Crystal	Space group	Method	CBM effective mass [m0]
ZnCdSn3O8	Cm	SOGGA	0.22